DFT results

Formula, Symmetry, Method, V/N [Å3/atom]
BaSr2Te3, C2/c, MACE-MPA-0 (machine-learned potential), 40.0